Calculations on TlMnVCl6 (thallium manganese vanadium chloride) (C2, monoclinic) with r2SCAN+U+rVV10 yield a Bader partial charge averaged over Tl sites of 0.80 e, a Bader partial charge averaged over Mn sites of 1.46 e, a Bader partial charge averaged over V sites of 1.79 e and a Bader partial charge averaged over Cl sites of -0.67 e.
With r2SCAN meta-GGA, we obtain for the La-Fe-Co compound La2Fe2Co15 (R-3m, rhombohedral) a Bader partial charge averaged over La sites of 1.41 e, a Bader partial charge averaged over Fe sites of 0.28 e and a Bader partial charge averaged over Co sites of -0.23 e.
Calculations on Ti5VC3 (titanium vanadium carbide) (C2/m, monoclinic) with r2SCAN meta-GGA yield a Bader partial charge averaged over Ti sites of 1.27 e, a Bader partial charge averaged over V sites of 0.70 e and a Bader partial charge averaged over C sites of -2.35 e.
With r2SCAN+rVV10, we obtain for LiBa2AlS4 (P21/m) a Bader partial charge averaged over Li sites of 0.88 e, a Bader partial charge averaged over Ba sites of 1.50 e, a Bader partial charge averaged over Al sites of 2.35 e and a Bader partial charge averaged over S sites of -1.56 e.
Calculations on Bi2NiUO8 (bismuth nickel uranium oxide) (Cmmm, orthorhombic) with r2SCAN+U yield a Bader partial charge averaged over Bi sites of 2.27 e, a Bader partial charge averaged over Ni sites of 1.40 e, a Bader partial charge averaged over U sites of 3.02 e and a Bader partial charge averaged over O sites of -1.12 e.
With r2SCAN meta-GGA, we obtain for the Ti-Fe-Ag compound Ti5Fe4Ag (P4/mmm, tetragonal) a Bader partial charge averaged over Ti sites of 1.23 e, a Bader partial charge averaged over Fe sites of -1.30 e and a Bader partial charge averaged over Ag sites of -0.96 e.
Calculations on the Ni-Au compound NiAu3 (P4/mmm, tetragonal) with r2SCAN meta-GGA yield a Bader partial charge averaged over Ni sites of 0.39 e and a Bader partial charge averaged over Au sites of -0.13 e.
With r2SCAN meta-GGA, we obtain for the Ni-Pt compound NiPt2 (I4/mmm, tetragonal) a Bader partial charge averaged over Ni sites of 0.50 e and a Bader partial charge averaged over Pt sites of -0.25 e.
With r2SCAN meta-GGA, we obtain for the Co-Ni-Ir compound Co4NiIr4 (I4/mmm, tetragonal) a Bader partial charge averaged over Co sites of 0.33 e, a Bader partial charge averaged over Ni sites of 0.18 e and a Bader partial charge averaged over Ir sites of -0.38 e.
With r2SCAN meta-GGA, we obtain for Ti2GaSi3 (Amm2) a Bader partial charge averaged over Ti sites of 1.26 e, a Bader partial charge averaged over Ga sites of -0.20 e and a Bader partial charge averaged over Si sites of -0.77 e.
Calculations on La3Y2Ge3 (lanthanum yttrium germanide) (P63/mcm, hexagonal) with r2SCAN meta-GGA yield a Bader partial charge averaged over La sites of 1.14 e, a Bader partial charge averaged over Y sites of 1.45 e and a Bader partial charge averaged over Ge sites of -2.07 e.
Calculations on C13H7ClF3NO2S (P-1, triclinic) with r2SCAN+rVV10 yield a Bader partial charge averaged over F sites of -0.68 e.
Calculations on Ra5GeBr5 (C2/m) with r2SCAN+rVV10 yield a Bader partial charge averaged over Ra sites of 1.35 e, a Bader partial charge averaged over Ge sites of -2.26 e and a Bader partial charge averaged over Br sites of -0.90 e.
With r2SCAN meta-GGA, we obtain for SrCa2S3 (Immm) a Bader partial charge averaged over Sr sites of 1.51 e, a Bader partial charge averaged over Ca sites of 1.53 e and a Bader partial charge averaged over S sites of -1.52 e.
Calculations on AgCuF5 (silver copper fluoride) (P-1, triclinic) with r2SCAN+U yield a Bader partial charge averaged over Ag sites of 1.52 e, a Bader partial charge averaged over Cu sites of 1.56 e and a Bader partial charge averaged over F sites of -0.62 e.
Calculations on YNi2Zn4 (P42/mnm) with r2SCAN meta-GGA yield a Bader partial charge averaged over Y sites of 1.69 e, a Bader partial charge averaged over Ni sites of -0.73 e and a Bader partial charge averaged over Zn sites of -0.06 e.
With r2SCAN+rVV10, we obtain for BaGa2Br8 (barium gallium bromide) (P2/c, monoclinic) a Bader partial charge averaged over Ba sites of 1.58 e, a Bader partial charge averaged over Ga sites of 1.41 e and a Bader partial charge averaged over Br sites of -0.55 e.
With r2SCAN+U, we obtain for NiGaCrO4 (nickel gallium chromium oxide) (Imma, orthorhombic) a Bader partial charge averaged over Ni sites of 1.32 e, a Bader partial charge averaged over Ga sites of 1.93 e, a Bader partial charge averaged over Cr sites of 1.88 e and a Bader partial charge averaged over O sites of -1.28 e.
Calculations on the Sr-Ca-Mg compound Sr2CaMg6 (P6/mmm, hexagonal) with r2SCAN meta-GGA yield a Bader partial charge averaged over Sr sites of 1.15 e, a Bader partial charge averaged over Ca sites of 1.25 e and a Bader partial charge averaged over Mg sites of -0.59 e.
Calculations on ZrTi5Sn3 (P63/mcm) with r2SCAN meta-GGA yield a Bader partial charge averaged over Zr sites of 0.72 e, a Bader partial charge averaged over Ti sites of 0.80 e and a Bader partial charge averaged over Sn sites of -1.58 e.
Calculations on Zr2Ir2Ge (zirconium iridium germanide) (C2/c, monoclinic) with r2SCAN meta-GGA yield a Bader partial charge averaged over Zr sites of 1.69 e, a Bader partial charge averaged over Ir sites of -1.48 e and a Bader partial charge averaged over Ge sites of -0.44 e.
With r2SCAN meta-GGA, we obtain for Y6AlS4 (Cmcm) a Bader partial charge averaged over Y sites of 1.55 e, a Bader partial charge averaged over Al sites of -2.20 e and a Bader partial charge averaged over S sites of -1.72 e.
With r2SCAN meta-GGA, we obtain for ordered Ba0.5Sr0.5Ga2 (P6/mmm, hexagonal) a Bader partial charge averaged over Ba sites of 1.22 e, a Bader partial charge averaged over Sr sites of 1.39 e and a Bader partial charge averaged over Ga sites of -0.65 e.
Calculations on ZrPd4Zn2Ga (P4/mmm) with r2SCAN meta-GGA yield a Bader partial charge averaged over Zr sites of 1.74 e, a Bader partial charge averaged over Pd sites of -0.74 e, a Bader partial charge averaged over Zn sites of 0.32 e and a Bader partial charge averaged over Ga sites of 0.57 e.
Calculations on Cs3CrO4 (cesium chromium oxide) (C2, monoclinic) with r2SCAN+U yield a Bader partial charge averaged over Cs sites of 0.85 e, a Bader partial charge averaged over Cr sites of 2.06 e and a Bader partial charge averaged over O sites of -1.15 e.
With r2SCAN+rVV10, we obtain for Hf3ZrBi4 (Pmmn) a Bader partial charge averaged over Hf sites of 1.01 e, a Bader partial charge averaged over Zr sites of 1.11 e and a Bader partial charge averaged over Bi sites of -1.03 e.
Calculations on NaY2RuO6 (sodium yttrium ruthenium oxide) (P21/c, monoclinic) with r2SCAN meta-GGA yield a Bader partial charge averaged over Na sites of 0.86 e, a Bader partial charge averaged over Y sites of 2.25 e, a Bader partial charge averaged over Ru sites of 2.11 e and a Bader partial charge averaged over O sites of -1.24 e.
With r2SCAN meta-GGA, we obtain for Pd2CuAg (R-3m) a Bader partial charge averaged over Pd sites of -0.18 e, a Bader partial charge averaged over Cu sites of 0.25 e and a Bader partial charge averaged over Ag sites of 0.11 e.
With r2SCAN+rVV10, we obtain for ordered MgSe0.75S0.25 (Pmn21, orthorhombic) a Bader partial charge averaged over Mg sites of 1.66 e, a Bader partial charge averaged over Se sites of -1.65 e and a Bader partial charge averaged over S sites of -1.69 e.
Calculations on Nb4Ti2C3P3 (C2/c, monoclinic) with r2SCAN meta-GGA yield a Bader partial charge averaged over Ti sites of 1.61 e, a Bader partial charge averaged over Nb sites of 1.58 e, a Bader partial charge averaged over C sites of -1.88 e and a Bader partial charge averaged over P sites of -1.29 e.
With r2SCAN meta-GGA, we obtain for the Ca-Zn-Ga compound Ca3ZnGa2 (P4/mmm, tetragonal) a Bader partial charge averaged over Ca sites of 1.30 e, a Bader partial charge averaged over Zn sites of -1.22 e and a Bader partial charge averaged over Ga sites of -1.34 e.
With r2SCAN meta-GGA, we obtain for Sc2Rh12P7 (scandium rhodium phosphide) (P-6, hexagonal) a Bader partial charge averaged over Sc sites of 1.70 e, a Bader partial charge averaged over Rh sites of -0.20 e and a Bader partial charge averaged over P sites of -0.14 e.